Task: estimate the ωB97M-V//r2SCAN+rVV10 result for the reaction Zr* + F* + Hhfac(g) → Zr(hfac)* + HF(g) at a top Zr atom (originally bonded to 6 F; already out on the surface, 6.4 Å from its lattice site) on F-terminated m-ZrO2(-111) (18.0 F nm⁻²) (reconstructed surface, 1.33 nm² cell) (remark: not checked against measurements; the surface has many rebuilt forms, and lower ones may exist; the surface is metastable, as it has a lower form).
Answer: ligand uptake energy (negative = exothermic) -0.68 eV

Task: estimate the B3LYP-D4/C-PCM result for the transition state in the aqueous cleavage of the Ge-Se bond of GeH2(OH)-SeGeH3 (a cluster model of GeSe) by HBr (3 further explicit waters, etchant at 1 mol/L, its parts already together, direct path with no adduct; at this point: Ge-Br forms and Ge-Se breaks) (remark: the vibrations don't confirm a saddle).
Answer: germanium–selenium separation along the bond to the leaving group 3.380 Å, imaginary frequency (absolute value) 26 cm^-1, r(Ge–Br, forming) 2.388 Å and angle of the bond being formed to the leaving-group bond 170 deg

Task: estimate the harmonic transition-state theory on r2SCAN+rVV10//rev-vdW-DF2 result for bond scission in Si3H8* to give SiH3SiH2* and SiH3* on Si-terminated NbSi2(10-12) with a pre-existing Br adlayer of 6.5 atoms per nm² (periodic surface cell of 1.53 square nanometres) (remark: the same calculation in rev-vdW-DF2 missed its lab check on clean surfaces' barriers; the surface itself rearranges; an adsorbed state may be short-lived; the layer rearranges into a higher form than its reference, and a lower one may exist; only an estimate, as no saddle converged).
Answer: decadic logarithm of the forward rate coefficient in s⁻¹ at 200 °C -15.4, decadic logarithm of the forward rate coefficient in s⁻¹ at 300 °C -11.2 and decadic logarithm of the forward rate coefficient in s⁻¹ at 400 °C -8.2

Q: What does PBEsol on HSE06 geometries give for the F_O-Ge_Zr complex in m-ZrO2 (charge 0, spin 1/2, on the O site with 3 Zr at a mean 2.09 Å, about C1 symmetry, nucleus: F with 2 Zr at 2.10 to 2.22 Å, part of the defect, 2.48 Å from the atom with the most spin) (remark: this charge is never the stable one)?
A: The local spin population from Voronoi analysis is 0.039 electrons.

Q: What does HSE06 ΔSCF on r2SCAN+rVV10 geometries give for a Cl atom (in ClHOSn; bonded to Sn) of the adsorbed product of the step O-SnCl3* + H2O → O-SnCl2(OH)* + HCl (earlier: SnCl4 binds at O-H and loses Cl as HCl) on hydroxylated wz-ZnO(0001) (5.6 μ-OH nm⁻²) (surface concentration Γ = 0.92 nm⁻²) (remark: its lab check passed, but had no case like this; the slab has an unscreened polarization field; the slab's own field lowers the top's lines by roughly 0.2 eV against the substrate's; the product may have lower forms; less sure, as electrons probably drifted into a level that the hole pulls down)?
A: The EB(Cl 2p3/2) (adsorbate-free surface E_vac = 0, calibrated to one experimental line) is 202.31 eV.

Q: What does DFT-PBEsol give for the band of the symmetric Ir-O stretch of O bonded to three Ir (one mode per cell) at the reacting site after the step OH* → O* + H* (earlier: OH is adsorbed alone) on bare Ir(111) (1.0 nm² cell) (remark: the product may have lower forms)?
A: The mean bond length ⟨r⟩ of the stretching bonds is 2.041 Å.

Q: What does r2SCAN with half a core hole give for an O atom (of a hydroxyl; neighbours Zn at 1.99 Å (which has 4 O), Zn at 2.04 Å (4 O), Zn at 2.10 Å (5 O); H at 0.966 Å; 0.97 Å from the defect) at interstitial H (charge +1; as a hydroxyl; nearest metals Zn at 2.3 Å, Zn at 2.4 Å, Zn at 2.4 Å, Zn at 2.5 Å and Zn at 2.9 Å) in amorphous InZnO_x (In/Zn = 1/5) (smeared by 1 eV, energy axis anchored to the peak position measured for ZnO) (remark: such values missed their lab check; a learned potential made the glass; includes a lasting rearrangement of the glass)?
A: The O K-edge absorption onset at a cross section of 0.25 Mb is 533.78 eV, the spectral centroid Ec of the oxygen K-edge absorption in the range 528 to 548 eV is 540.35 eV, the O K-edge XAS peak position (1st of 5 peaks) is 536.3 eV, the O K-edge XAS peak position (peak 2 of 5) is 538.2 eV, the position of the 3rd of 5 oxygen K-edge X-ray absorption peaks is 540.0 eV and the O K-edge NEXAFS peak position (4th of 5) is 542.6 eV.

Q: What does PBEsol ΔSCF on HSE06 geometries give for a Si atom (bonded to 3 Si at 2.37 to 2.48 Å; 2.1 Å from the defect's centre; 8.6 Å into the Si from the interface) at a Si vacancy (charge +1; spin moment 1 μB; 7.6 Å into the Si from the interface) in a stack of 1.5% biaxially tensile-strained SiO2/Si(001) stack (remark: atoms' shifts narrowly missed their lab check; one small model of the interface; the mean of any spin-split line; the frozen core made Si's shifts 12% too large in test molecules)?
A: The EB(Si 2p, with defect) − EB(Si 2p, same atom without defect) is 0.41 eV.